First-principles data

Within PBEsol+DMFT at 600 K, paramagnetic, CoTiN [P4/nmm] (double counting: following, bands: pbesol, kelvin: 600) is found to have a paramagnet's gap by DMFT of 0.0 eV.
Within PBEsol+DMFT at 600 K with a fixed double counting, paramagnetic, Ca₂La₂NiTi₂N₆ [I4/mmm] (double counting: fixed, bands: pbesol, kelvin: 600) is found to have a paramagnet's gap by DMFT of 0.0 eV, a mass enhancement by DMFT of 1.26, an electronic heat capacity coefficient γ by DMFT, per formula unit of 6.0 mJ/(mol K²), a paramagnet's largest lasting local moment along one axis by DMFT of 0.21 μB and a largest instantaneous local moment along one axis by DMFT of 1.04 μB.
Ti₆MnSb [Pm3̄] (double counting: fixed, bands: pbesol, kelvin: 600) was studied in PBEsol+DMFT at 600 K with a fixed double counting, paramagnetic, where its paramagnet's gap by DMFT equals 0.0 eV, its lasting local moment by DMFT equals 2.29 μB and its instantaneous local moment by DMFT equals 2.94 μB.
Within PBEsol+DMFT at 600 K with a fixed double counting, paramagnetic, Ti₂MoFe₆ [P6₃/mmc] is found to have a paramagnet's gap by DMFT of 0.0 eV, a mass enhancement by DMFT of 1.97, an electronic heat capacity coefficient γ by DMFT, per formula unit of 90.5 mJ/(mol K²), a largest instantaneous local moment along one axis by DMFT of 2.01 μB and a paramagnet's largest lasting local moment along one axis by DMFT of 0.86 μB.
VO₂ (vanadium dioxide) [P4₂/m] (u: 7.5, double counting: following, kelvin: 600) was studied in PBEsol+DMFT at 600 K with U = 7.5 eV, paramagnetic, where its paramagnet's gap by DMFT equals 0.5 eV, its paramagnet's largest lasting local moment along one axis by DMFT equals 0.99 μB and its largest instantaneous local moment along one axis by DMFT equals 1.53 μB. Measurements on VO2 (monoclinic) find a band gap of 0.6 eV (semiconducting phase, approximate value).
Within r2SCAN+DMFT at 600 K with a fixed double counting, paramagnetic, YV₆S₈ [R3̄] (double counting: fixed, bands: r2scan, kelvin: 600) is found to have a paramagnet's gap by DMFT of 0.0 eV, a paramagnet's largest lasting local moment along one axis by DMFT of 0.47 μB and a largest instantaneous local moment along one axis by DMFT of 1.88 μB.
Within r2SCAN+DMFT at 600 K with a fixed double counting, paramagnetic, Ti₄CN [P2₁/c] is found to have a paramagnet's gap by DMFT of 0.0 eV, a mass enhancement by DMFT of 1.15, an electronic heat capacity coefficient γ by DMFT, per formula unit of 8.7 mJ/(mol K²), a largest instantaneous local moment along one axis by DMFT of 1.56 μB and a paramagnet's largest lasting local moment along one axis by DMFT of 0.08 μB.
NbCo₂Pt [I4/mmm] (double counting: fixed, kelvin: 600) was studied in r2SCAN+DMFT at 600 K with a fixed double counting, paramagnetic, where its paramagnet's gap by DMFT equals 0.0 eV.
V2CoRuGeAs [P21/m] (double counting: fixed, bands: pbesol, kelvin: 600) was studied in PBEsol+DMFT at 600 K with a fixed double counting, paramagnetic, where its paramagnet's gap by DMFT equals 0.0 eV, its mass enhancement by DMFT equals 1.80, its electronic heat capacity coefficient γ by DMFT, per formula unit equals 31.8 mJ/(mol K²), its paramagnet's largest lasting local moment along one axis by DMFT equals 0.94 μB and its largest instantaneous local moment along one axis by DMFT equals 2.10 μB.
Within PBEsol+DMFT at 600 K with a fixed double counting, paramagnetic, LiFe₃Pd₄Al₈ [R3̄m] (double counting: fixed, bands: pbesol, kelvin: 600) is found to have a paramagnet's gap by DMFT of 0.0 eV, a mass enhancement by DMFT of 2.46, an electronic heat capacity coefficient γ by DMFT, per formula unit of 57.7 mJ/(mol K²), a paramagnet's largest lasting local moment along one axis by DMFT of 1.06 μB and a largest instantaneous local moment along one axis by DMFT of 1.86 μB.
Within PBEsol+DMFT at 600 K with a fixed double counting, paramagnetic, Nb₅Co₃ [Im3̄m] (double counting: fixed, bands: pbesol, kelvin: 600) is found to have a paramagnet's gap by DMFT of 0.0 eV, a mass enhancement by DMFT of 2.27, an electronic heat capacity coefficient γ by DMFT, per formula unit of 66.2 mJ/(mol K²), a paramagnet's largest lasting local moment along one axis by DMFT of 0.86 μB and a largest instantaneous local moment along one axis by DMFT of 1.75 μB.
MnO₃ (manganese(VI) oxide) [Pm3̄m] (double counting: fixed, bands: pbesol, kelvin: 600) was studied in PBEsol+DMFT at 600 K with a fixed double counting, paramagnetic, where its paramagnet's gap by DMFT equals 0.0 eV, its mass enhancement by DMFT equals 1.17, its electronic heat capacity coefficient γ by DMFT, per formula unit equals 11.3 mJ/(mol K²), its paramagnet's largest lasting local moment along one axis by DMFT equals 0.38 μB and its largest instantaneous local moment along one axis by DMFT equals 1.91 μB.